Computed values

## Ti9Fe2Au16 (Imm2), middle pair
PET-OMat-S (machine-learned potential) results
pair interaction energy (negative = attractive): 0.130 eV

## GaPO2S2 (P1), Sb substitutional on P, 1 in 6
GGA-PBEsol results
energy of substitution: 2.72 eV

## GeTiTe3 (R-3)
DFT-LDA results
lowest ω_opt(Γ) (< 0 if imaginary): 19.06 cm-1

## Hf5NbFe4(101) surface (P4/mmm), 12.2 Å film
N12 results
remark: doubtful: it includes the strain energy of another functional's geometry
γ_surf: 2.84 J m⁻²